Simulation summary

Formula; Space group; Case; Method; Remark; CBM effective mass [mₑ]
CH₇N₇O₄; Pc; -; LDA; doubtful; 7.26
CB₄Cl₆O; R3m; -; optB86b-vdW; -; 2.85
TaRb₃Te₄; I4̄3m; +3.6% biaxial strain in (001), no Poisson relaxation; r²SCAN; -; 0.86
ordered Cs₀.₅K₀.₅CaBi; P4mm; -; PBEsol; -; 0.16
C34H20F4O2; P-1; at 3 GPa; PBEsol+D3(BJ); doubtful; 1.89
PbGaAlBr₆; R3; ε = +1% along [112̄0], all other strain components zero; r²SCAN+D3(BJ); doubtful: the result may have an error that comes from the set-up or the analysis; 1.97
ordered GaAs₀.₁₂₅P₀.₃₇₅Sb₀.₅; C2; -; LAK; doubtful; 0.14
C₂H₇N₃S₂; P1̄; -; r²SCAN+D3(BJ); -; 1.67
C₂MgN₂Se₂; P2₁/c; at 1.5 GPa; r²SCAN+D3(BJ); doubtful; 1.69
BiSbOS₂; P4/nmm; -; BEEF-vdW; -; 0.13
NaCs₂NF₆; Fm3̄m; at 6 GPa; SCAN+rVV10; -; 1.49
CdHgZn2Te2Se2; P1; -; r²SCAN; -; 0.07
ZnCd₅MgTe₇; R3m; under uniaxial strain of +1% in the [112̄0] direction; PBEsol; -; 0.08
Pb₄MgSSe₄; I4/m; -; PBEsol; -; 0.19
MnK₂S₂; Ibam; ε = +1.5% along [100], all other strain components zero; r²SCAN; -; 3.24
TiCdK₂O₄; I4̄; under +2.25% shear between [001] and [110]; vdW-DF-C09; doubtful: the differences between the cells may be largely numerical noise or rounding; 0.69
ZnBa₃As₂O; P4/mmm; at 2 GPa; GLLB-SC; -; 0.44
C₁₄H₁₈Br₂N₂Pd; P1̄; at 4 GPa; HSE06+D3(BJ); -; 2.65
Bi2S2Te; Immm; -; PBEsol; -; 0.15
C6H16B2Cl4N2; P-1; -; r²SCAN+D3(BJ)-ATM; -; 1.07
MgSr₂Se₃; P3̄m1; -; r²SCAN; -; 0.41
C₆H₃F₃; C2/c; at 2 GPa; HSE06+D3; -; 2.56
Cu₂SrO₄; I4₁/a; under +3.6% shear between [110] and [001]; PBEsol; doubtful: two programs disagree under PBEsol; 7.27
Cd3Hg2S5; Imm2; +0.75% biaxial strain in the (001) plane; PBEsol; doubtful: the gap is so narrow that the bands may be inverted; 0.04
ordered In₀.₈Al₀.₂P₀.₆Sb₀.₄; Imm2; -; MS0; -; 0.05
C₃₄H₁₆; P2₁/c; (001) biaxial strain, ε = -1.5%; SCC-DFTB+LJ (tight binding); -; 6.68
ordered NaSe₀.₅S₀.₅; P6₃mc; +1.6% biaxial strain in (101̄0), no Poisson relaxation; GLLB-SC; -; 0.49
C₄H₄I₂; P1̄; -; HSE06+D3; -; 1.64
β-Al2TiO5; Cmcm; -1% uniaxial strain along [001]; PBEsol; -; 2.53
scandium oxyiodide; Pmmn; -; rVV10; -; 1.38
C₈H₁₀P₂; P2₁/c; at 1 GPa; r²SCAN+D3(BJ)-ATM; doubtful; 1.66
AgK₂Cs₃Sb₂; R3̄m; (101̄0) biaxial strain, ε = -3.6%; HSE06; -; 0.20